First-principles data

orthorhombic OZn (Immm, No. 71) by r²SCAN -> hydrogenic donor binding energy 3.2 meV, donor Bohr radius 68.4 Å, static relative permittivity εr screening a point charge 36.8
tetragonal GaHgInP4Sn (I-4, No. 82) by r²SCAN+rVV10 -> hydrogenic donor binding energy 4.0 meV, donor Bohr radius 122.0 Å, static relative permittivity εr screening a point charge 14.7
orthorhombic Hg2P10Sn5Zn3 (Fdd2, No. 43) by r²SCAN+rVV10 -> hydrogenic donor binding energy 4.3 meV, donor Bohr radius 114.8 Å, static relative permittivity εr screening a point charge 14.7
tetragonal Ge2Si (P-42m, No. 111) by r²SCAN -> hydrogenic donor binding energy 8.0 meV, donor Bohr radius 63.9 Å, static relative permittivity εr screening a point charge 14.1
Ca2MgTe3 (P63/mmc) by r²SCAN+rVV10 -> hydrogenic donor binding energy 45.7 meV, donor Bohr radius 11.4 Å, static relative permittivity εr screening a point charge 13.7
orthorhombic As2BeSr2 (Ibam, No. 72) by r²SCAN+rVV10 -> hydrogenic donor binding energy 35.2 meV, donor Bohr radius 12.5 Å, static relative permittivity εr screening a point charge 16.2
tetragonal AsGa2Sb (I-42d, No. 122) by r²SCAN+rVV10 -> hydrogenic donor binding energy 2.4 meV, donor Bohr radius 197.1 Å, static relative permittivity εr screening a point charge 15.1
chalcopyrite ZnGeP2 (I-42d) by r²SCAN -> hydrogenic donor binding energy 37.8 meV, donor Bohr radius 15.4 Å, static relative permittivity εr screening a point charge 12.2